Calculated properties

Q: What does LAK on r2SCAN geometries give for an O atom (bonded to 2 In and 1 Ga at 1.86 to 2.11 Å) in low-density a-InGaZnO$_4$ model with ρ = 4.75 g·cm⁻³ (undefected host, quenched structure no. 3) (remark: such values missed their lab check; a learned potential made the glass)?
A: The electric quadrupole coupling constant C_Q of the O-17 nucleus is 4.35 MHz.

Task: estimate the DFT (r2SCAN) result for an O atom (bonded to 3 Ga; 2.53 Å from the defect) at an O vacancy holding one H (charge +1; as H on metal; the missing O was bonded to 3 Ga; nearest metals Ga at 1.8 Å, Ga at 1.9 Å, Ga at 2.4 Å, Ga at 3.3 Å and Ga at 3.6 Å) in Ga$_2$O$_3$ with an amorphous structure (remark: such values missed their lab check; a learned potential made the glass).
Answer: electric quadrupole coupling constant C_Q of the O-17 nucleus 6.50 MHz and η$_Q$ 0.28